{"compound": "Mo(110), with half a layer of O in threefold hollows (2×1)", "system": "C atom (in C6H8Ru; bonded to H, 2 C and Ru; one of 4 alike) of reacted (benzene)(1,3-cyclohexadiene)ruthenium (split into C6H8Ru (on Mo and O) and C6H6 (with no bond to the surface)), coverage 0.89 per nm²", "method": "PBEsol ΔSCF on r²SCAN+rVV10 geometries", "remark": "its lab check passed, but had no case like this; other products may be lower", "core-level C 1s binding energy (from the Fermi level, calibrated to one measured line) [eV]": 284.37}
{"compound": "(2×2)-O/Ru(0001) (0.25 ML, hcp hollow)", "system": "C atom (bonded to H and 2 C; one of 3 alike) of intact adsorbed MgCp2, surface concentration Γ = 0.99 nm⁻²", "method": "RPBE ΔSCF on r²SCAN+rVV10 geometries", "remark": "its lab check passed, but had no case like this; partly dissociated, with a bond stretched by over 18%", "core-level C 1s binding energy (from the Fermi level, calibrated to one measured line) [eV]": 283.71}
{"compound": "dehydrated amorphous SiO2 with strained, exposed Si sites and 1.4 free OH/nm²", "system": "C atom (bonded to 3 H, and to Si of the surface) of intact adsorbed AlMe3, surface concentration Γ = 0.69 nm⁻²", "method": "r²SCAN ΔSCF on r²SCAN+rVV10 geometries", "remark": "its lab check passed, but had no case like this; one small patch, and a learned potential made the glass; the surface is metastable, as it has a lower form; partly dissociated, with a bond stretched by over 18%; at best metastable, as a reacted form is lower", "core-level C 1s binding energy (from the vacuum level of the adsorbate-free surface, calibrated to one measured line) [eV]": 290.51}
{"compound": "clean Cu(111)", "system": "C atom (bonded to 3 H and Ga) of intact adsorbed GaMe, surface concentration Γ = 1.14 nm⁻²", "method": "RPBE ΔSCF on r²SCAN+rVV10 geometries", "remark": "its lab check passed, but had no case like this; the hole is probably overscreened in this small cell", "core-level C 1s binding energy (from the Fermi level, calibrated to one measured line) [eV]": 283.96}